Calculated properties

HfSSe, atomically thin sheet, strained +1.6% along both in-plane axes by DFT-r2SCAN => mean distance to the nearest neighbour 2.596 Å, height between the outermost atoms 3.137 Å, shortest distance from Se to its first shell of neighbours 2.675 Å, longest distance from Se to its first shell of neighbours 2.682 Å
ZnGa$_{2}$Se$_{4}$ (Ama2), +1% equibiaxial strain in (001), other strain components zero by DFT-PBEsol => mean distance to the nearest neighbour 2.412 Å, shortest distance from Se to its first shell of neighbours 2.371 Å, longest distance from Se to its first shell of neighbours 2.494 Å